ZrCuGe2 [P4/nmm], (111) surface by r²SCAN → surface energy 1.48 J/m²